Simulation summary

We ran optB88-vdW//rev-vdW-DF2 on CH2CHCHCH2(ads) on Rh(100) (remark: the same calculation in rev-vdW-DF2 missed its lab check on binding energies) and found that its Gibbs adsorption energy within the harmonic approximation at 200 °C and 10 Pa is -1.30 eV, its Gibbs adsorption energy within the harmonic approximation at 300 °C and 10 Pa is -1.03 eV and its Gibbs adsorption energy within the harmonic approximation at 400 °C and 10 Pa is -0.75 eV.

When HF on η2-CuAl(001) with mixed Al/Cu termination (cell axes ordered b < c < a) is calculated with r²SCAN+rVV10//rev-vdW-DF2 (remark: the same calculation in rev-vdW-DF2 missed its lab check on binding energies), the Gibbs adsorption energy within the harmonic approximation at 200 °C and 10 Pa is 0.51 eV, the Gibbs adsorption energy within the harmonic approximation at 300 °C and 10 Pa is 0.72 eV and the Gibbs adsorption energy within the harmonic approximation at 400 °C and 10 Pa is 0.93 eV.

We ran r²SCAN+rVV10//rev-vdW-DF2 on CH3CH(CH3)NH2 adsorbed on CoSi2(110) exposing both Co and Si atoms (remark: the same calculation in rev-vdW-DF2 missed its lab check on binding energies) and found that its Gibbs adsorption energy within the harmonic approximation at 200 °C and 10 Pa is -0.09 eV, its Gibbs adsorption energy within the harmonic approximation at 300 °C and 10 Pa is 0.16 eV and its Gibbs adsorption energy within the harmonic approximation at 400 °C and 10 Pa is 0.42 eV.

We ran rev-vdW-DF2 on Al(CH3)2Cp adsorbed on Al-terminated NiAl(100) (remark: this method missed its lab check on binding energies; an adsorbate's ring lies on the surface, and has nearly left its metal) and found that its Gibbs adsorption energy within the harmonic approximation at 200 °C and 10 Pa is -1.20 eV, its Gibbs adsorption energy within the harmonic approximation at 300 °C and 10 Pa is -0.87 eV and its Gibbs adsorption energy within the harmonic approximation at 400 °C and 10 Pa is -0.54 eV.

When Al(CH3)3(ads) on Pt(111) is calculated with r²SCAN+rVV10//rev-vdW-DF2 (remark: the same calculation in rev-vdW-DF2 missed its lab check on binding energies; a bond is so stretched that an adsorbate may be little more than its pieces), the Gibbs adsorption energy within the harmonic approximation at 200 °C and 10 Pa is -1.74 eV, the Gibbs adsorption energy within the harmonic approximation at 300 °C and 10 Pa is -1.45 eV and the Gibbs adsorption energy within the harmonic approximation at 400 °C and 10 Pa is -1.16 eV.

When HfI4 adsorbed on HfN(100) exposing both Hf and N atoms is calculated with optB88-vdW//rev-vdW-DF2 (remark: the same calculation in rev-vdW-DF2 missed its lab check on binding energies), the Gibbs adsorption energy within the harmonic approximation at 200 °C and 10 Pa is -3.48 eV, the Gibbs adsorption energy within the harmonic approximation at 300 °C and 10 Pa is -3.19 eV and the Gibbs adsorption energy within the harmonic approximation at 400 °C and 10 Pa is -2.90 eV.

When Al(CH3CH(CH2)CH3)3 adsorbed on the Al-terminated RuAl(100) surface is calculated with optB88-vdW//rev-vdW-DF2 (remark: the same calculation in rev-vdW-DF2 missed its lab check on binding energies), the Gibbs adsorption energy within the harmonic approximation at 200 °C and 10 Pa is -0.27 eV, the Gibbs adsorption energy within the harmonic approximation at 300 °C and 10 Pa is 0.04 eV and the Gibbs adsorption energy within the harmonic approximation at 400 °C and 10 Pa is 0.35 eV.

We ran r²SCAN+rVV10//rev-vdW-DF2 on SiCl2F2* on Si-terminated HfSi(210) (cell axes b < c < a) (remark: the same calculation in rev-vdW-DF2 missed its lab check on binding energies) and found that its Gibbs adsorption energy within the harmonic approximation at 200 °C and 10 Pa is 0.62 eV, its Gibbs adsorption energy within the harmonic approximation at 300 °C and 10 Pa is 0.86 eV and its Gibbs adsorption energy within the harmonic approximation at 400 °C and 10 Pa is 1.09 eV.

When SiF2I2 on ZrSi2(021) (axes c < a < b), Si termination is calculated with r²SCAN+rVV10//rev-vdW-DF2 (remark: the same calculation in rev-vdW-DF2 missed its lab check on binding energies; some starts fell apart, so it may be short-lived), the Gibbs adsorption energy within the harmonic approximation at 200 °C and 10 Pa is 0.74 eV, the Gibbs adsorption energy within the harmonic approximation at 300 °C and 10 Pa is 1.00 eV and the Gibbs adsorption energy within the harmonic approximation at 400 °C and 10 Pa is 1.25 eV.

When BH2I(ads) on Mo(111) is calculated with r²SCAN+rVV10//rev-vdW-DF2 (remark: the same calculation in rev-vdW-DF2 missed its lab check on binding energies; some starts fell apart, so it may be short-lived), the Gibbs adsorption energy within the harmonic approximation at 200 °C and 10 Pa is 0.42 eV, the Gibbs adsorption energy within the harmonic approximation at 300 °C and 10 Pa is 0.64 eV and the Gibbs adsorption energy within the harmonic approximation at 400 °C and 10 Pa is 0.86 eV.

When Al(CH3)2Br on aluminum-terminated D0₂₃-structured ZrAl3(110) is calculated with optB88-vdW//rev-vdW-DF2 (remark: the same calculation in rev-vdW-DF2 missed its lab check on binding energies; some starts fell apart, so it may be short-lived), the Gibbs adsorption energy within the harmonic approximation at 200 °C and 10 Pa is -0.10 eV, the Gibbs adsorption energy within the harmonic approximation at 300 °C and 10 Pa is 0.17 eV and the Gibbs adsorption energy within the harmonic approximation at 400 °C and 10 Pa is 0.45 eV.

We ran r²SCAN+rVV10//rev-vdW-DF2 on adsorbed SiF3N(CH3)2 on the Si-terminated (011) surface of MnP-type RhSi (axis convention b < a < c) (remark: the same calculation in rev-vdW-DF2 missed its lab check on binding energies) and found that its Gibbs adsorption energy within the harmonic approximation at 200 °C and 10 Pa is 0.29 eV.

When CH3CH(CH3)NH2 adsorbed on the Al-terminated Ni2Al3(10-11) surface is calculated with r²SCAN+rVV10//rev-vdW-DF2 (remark: the same calculation in rev-vdW-DF2 missed its lab check on binding energies), the Gibbs adsorption energy within the harmonic approximation at 200 °C and 10 Pa is -0.15 eV, the Gibbs adsorption energy within the harmonic approximation at 300 °C and 10 Pa is 0.11 eV and the Gibbs adsorption energy within the harmonic approximation at 400 °C and 10 Pa is 0.36 eV.

We ran rev-vdW-DF2 on atomic I adsorbed on Al/Cu-terminated θ-CuAl2(101) (remark: this method missed its lab check on binding energies) and found that its Gibbs adsorption energy within the harmonic approximation at 200 °C and 10 Pa is -1.87 eV, its Gibbs adsorption energy within the harmonic approximation at 300 °C and 10 Pa is -1.67 eV and its Gibbs adsorption energy within the harmonic approximation at 400 °C and 10 Pa is -1.46 eV.

When TiF3/C54-TiSi2(131) (Si/Ti-terminated, axis convention a < b < c) is calculated with RPBE//rev-vdW-DF2 (remark: the same calculation in rev-vdW-DF2 missed its lab check on binding energies), the Gibbs adsorption energy within the harmonic approximation at 200 °C and 10 Pa is -1.66 eV, the Gibbs adsorption energy within the harmonic approximation at 300 °C and 10 Pa is -1.39 eV and the Gibbs adsorption energy within the harmonic approximation at 400 °C and 10 Pa is -1.11 eV.

We ran optB88-vdW//rev-vdW-DF2 on C2H6 adsorbed on Sc/Si-terminated ScSi(010) (axes c < a < b) (remark: the same calculation in rev-vdW-DF2 missed its lab check on binding energies) and found that its Gibbs adsorption energy within the harmonic approximation at 200 °C and 10 Pa is 0.60 eV, its Gibbs adsorption energy within the harmonic approximation at 300 °C and 10 Pa is 0.80 eV and its Gibbs adsorption energy within the harmonic approximation at 400 °C and 10 Pa is 1.00 eV.